First-principles data

Q: What does r2SCAN+rVV10 give for bis(ethylbenzene)molybdenum adsorbed on methyl-functionalized amorphous SiO₂ (model of SiOCH) with 2.8 Si-CH₃/nm² and 1.4 OH/nm² (1.45 nm² cell) (remark: one patch of a glass that a learned potential made; the slab may have a lower form)?
A: The closest Mo···H contact, Mo of the molecule to H of the surface is 2.75 Å and the net Bader charge of the adsorbed molecule is 0.06 e.